AcAsO2Ti (Cmcm) by r2SCAN -> Ac 6d orbital occupancy per atom 1.3, occupied Ac 6d band center relative to the Fermi level -4.12 eV, Ac 5f orbital occupancy per atom 0.5, occupied Ac 5f band center relative to the Fermi level -3.53 eV, Ti 3d orbital occupancy per atom 2.4, occupied Ti 3d band center relative to the Fermi level -3.24 eV
cubic double perovskite CdO6Sr2W by r2SCAN -> elastic modulus c11 249 GPa, elastic modulus c12 86.7 GPa, elastic modulus c44 35.4 GPa
Cl6LiPuRb (P-31c) by r²SCAN+rVV10 shifted to the HSE06 gap -> refractive index for 589 nm light polarised normal to the c axis 1.74, real part of the refractive index for E ∥ c at 589 nm 1.70
C2LaO6Rb (C2/c) by r2SCAN -> electron band mass 2.70 m0
BaCo2O8P2 (P21/c) by r²SCAN+U -> shear modulus 29.0 GPa, elastic modulus 75.9 GPa, Poisson's ratio σ 0.31, ρ_calc 3.94 g/cm^3, bulk modulus 61.7 GPa, elastic anisotropy index Aᵁ 0.77
K3Eu(PO4)2 (P21/m) by r2SCAN -> elastic modulus c44 24.6 GPa, elastic modulus c55 30.4 GPa, elastic modulus c66 23.5 GPa, elastic modulus c15 2.3 GPa, elastic modulus c25 3.6 GPa, elastic modulus c35 4.6 GPa
InTiS2 (P3m1) by r²SCAN+rVV10 -> formation energy from the elements -1.19 eV per atom
CaLa2CBi (P4/mmm) by r²SCAN+rVV10 -> Fermi-level density of states 0.48 per eV per atom